We ran hybrid DFT (HSE06) on trigonal HfZr<sub>2</sub>SiC<sub>4</sub> (P3m1) and found that its V/N is 15 Å3/atom.